{"formula": "Ni9Mn2Nb", "sg": "P4/mmm", "xc": "r²SCAN", "elastic shear modulus [GPa]": 95, "Young modulus [GPa]": 245}
{"formula": "Ni12Mn3Ta", "sg": "P4/mmm", "xc": "r²SCAN", "elastic shear modulus [GPa]": 100, "Young modulus [GPa]": 255}
{"formula": "Na2KSb", "sg": "Fm-3m", "xc": "r²SCAN", "elastic shear modulus [GPa]": 15, "Young modulus [GPa]": 37}
{"formula": "Sr2CuSe3O9", "sg": "P-1", "xc": "r2SCAN+U", "elastic shear modulus [GPa]": 25, "Young modulus [GPa]": 65}
{"formula": "Cd2Ho", "sg": "P6/mmm", "xc": "r²SCAN", "elastic shear modulus [GPa]": 36, "Young modulus [GPa]": 90}
{"formula": "Ca2GeVO6", "sg": "P21/c", "xc": "r2SCAN+U", "elastic shear modulus [GPa]": 109, "Young modulus [GPa]": 275}
{"formula": "behierite (TaBO4)", "xc": "r²SCAN", "elastic shear modulus [GPa]": 172, "Young modulus [GPa]": 433}
{"formula": "Fe9Hf2Th", "sg": "R-3m", "xc": "r²SCAN", "elastic shear modulus [GPa]": 81, "Young modulus [GPa]": 204}
{"formula": "TaCrO5", "sg": "P4/n", "xc": "r2SCAN+U+rVV10", "elastic shear modulus [GPa]": 57, "Young modulus [GPa]": 128}
{"formula": "ZnKAs", "sg": "P63/mmc", "xc": "r2SCAN+rVV10", "elastic shear modulus [GPa]": 28, "Young modulus [GPa]": 67}
{"formula": "Al2Ca3O6", "sg": "R-3", "xc": "r²SCAN", "elastic shear modulus [GPa]": 57, "Young modulus [GPa]": 146, "experiment": "Al2Ca3O6 (Pa-3): Young's modulus = 145 GPa"}
{"formula": "ZnDy2S4", "sg": "Pnma", "xc": "r2SCAN+rVV10", "elastic shear modulus [GPa]": 30, "Young modulus [GPa]": 79}
{"formula": "Co2MnY2", "sg": "Immm", "xc": "r²SCAN", "elastic shear modulus [GPa]": 33, "Young modulus [GPa]": 87}
{"formula": "Fe13Tc3", "sg": "Amm2", "xc": "r²SCAN", "elastic shear modulus [GPa]": 79, "Young modulus [GPa]": 209}
{"formula": "In3Te2S2", "sg": "C2/m", "xc": "r2SCAN+rVV10", "elastic shear modulus [GPa]": 23, "Young modulus [GPa]": 59}
{"formula": "Mn4BaCl12", "sg": "Im-3", "xc": "r2SCAN+U+rVV10", "elastic shear modulus [GPa]": 18, "Young modulus [GPa]": 45}
{"formula": "NiHfGe", "sg": "Pnma", "xc": "r²SCAN", "elastic shear modulus [GPa]": 94, "Young modulus [GPa]": 240}
{"formula": "CrLiSi2O6", "sg": "C2/c", "xc": "r2SCAN+U", "elastic shear modulus [GPa]": 79, "Young modulus [GPa]": 198}
{"formula": "Ga4Au3Ba", "sg": "P4/mmm", "xc": "r²SCAN", "elastic shear modulus [GPa]": 23, "Young modulus [GPa]": 62}
{"formula": "Al3Ti5C", "sg": "P63/mcm", "xc": "GGA-PBEsol", "elastic shear modulus [GPa]": 79, "Young modulus [GPa]": 193}
{"formula": "Al2Se3O12", "sg": "R-3", "xc": "r²SCAN", "elastic shear modulus [GPa]": 43, "Young modulus [GPa]": 103}
{"formula": "PbMg30FeO32", "sg": "P4/mmm", "xc": "r2SCAN+U", "elastic shear modulus [GPa]": 120, "Young modulus [GPa]": 288}
{"formula": "MnP-type NiGe", "xc": "r2SCAN+rVV10", "elastic shear modulus [GPa]": 73, "Young modulus [GPa]": 190}
{"formula": "TiSnO4", "sg": "Cmmm", "xc": "r2SCAN+rVV10", "elastic shear modulus [GPa]": 108, "Young modulus [GPa]": 279}